Calculated properties

| crystal | symmetry | system | functional | remark | result |
|---|---|---|---|---|---|
| LiSr4B3N6 | Im-3m | - | HSE06 hybrid DFT | - | orientationally averaged effective hole mass (harmonic average) 0.732 mₑ |
| CdAlInO4 | Imma | - | DFT (PBEsol) | doubtful | orientationally averaged effective hole mass (harmonic average) 1.435 mₑ |
| Al4PAs2Sb | I-42m | - | r2SCAN meta-GGA | - | orientationally averaged effective hole mass (harmonic average) 0.321 mₑ |
| BaSr2CaO4 | P4/mmm | - | r2SCAN meta-GGA | doubtful: two programs disagree under PBEsol | orientationally averaged effective hole mass (harmonic average) 0.853 mₑ; excess enthalpy over a mechanical mixture of Pm-3m Sr3CaO4 and Pm-3m Ba3CaO4 34.34 meV per atom |
| Sr2LaLuF10 | C2 | - | DFT (PBEsol) | doubtful | orientationally averaged effective hole mass (harmonic average) 5.721 mₑ |
| Zn3AsPO8 | P1 | - | vdW-DF-cx | - | orientationally averaged effective hole mass (harmonic average) 2.224 mₑ |
| Mg2ZnHgTe4 | Pm | - | HSE06 hybrid DFT | - | orientationally averaged effective hole mass (harmonic average) 0.470 mₑ; excess enthalpy over a mechanical mixture of Pmn21 MgHgTe2 and Pmn21 MgZnTe2 1.962 meV per atom |
| Tl2InWO3F3 | R3 | - | r2SCAN meta-GGA | doubtful | orientationally averaged effective hole mass (harmonic average) 2.009 mₑ |
| MgCuAgI4 | I-4 | - | DFT (PBEsol) | - | orientationally averaged effective hole mass (harmonic average) 0.673 mₑ; isotropic shear modulus μ (Hill approximation) 7.96 GPa; Young's modulus E in the Hill approximation 20.73 GPa; highest phonon frequency at q = 0 for the cell used in the calculation 251.5 cm-1; excess enthalpy over a mechanical mixture of I-42m MgCu2I4 and I-42m MgAg2I4 -0.570 meV per atom; VRH Poisson's ratio 0.302 |
| ordered Cd0.75Hg0.25Se0.25S0.75 | Amm2 | - | MS2 | - | orientationally averaged effective hole mass (harmonic average) 0.206 mₑ; excess enthalpy over a mechanical mixture of Amm2 Cd3HgS4 and Amm2 Cd3HgSe4 -1.045 meV per atom |
| Ag2HgGeS3Se | Cm | - | r2SCAN meta-GGA | doubtful | orientationally averaged effective hole mass (harmonic average) 0.279 mₑ |
| K2MnHgCl6 | P-1 | - | HISS | not the ground state; doubtful | orientationally averaged effective hole mass (harmonic average) 0.975 mₑ |
| Mo2S2SeTe | Cm | sheet, 1 layer | rMGGAC | doubtful | orientationally averaged effective hole mass (harmonic average) 0.677 mₑ |
| In3Al2GaP6 | Cm | - | r2SCAN meta-GGA | - | orientationally averaged effective hole mass (harmonic average) 0.266 mₑ; highest phonon frequency at q = 0 for the cell used in the calculation 428.1 cm-1; excess enthalpy over a mechanical mixture of Cm InGaP2 and Cm InAlP2 0.585 meV per atom |
| Pb5SnSe6 | Amm2 | two-dimensional structure, 2 layers thick | r2SCAN+rVV10 | - | orientationally averaged effective hole mass (harmonic average) 0.243 mₑ |
| Mg4Zn2Cd2TeSSe6 | Cm | - | r2SCAN meta-GGA | - | orientationally averaged effective hole mass (harmonic average) 0.824 mₑ; excess enthalpy over a mechanical mixture of Cm Mg2ZnCdSSe3 and Cm Mg2ZnCdTeSe3 2.839 meV per atom |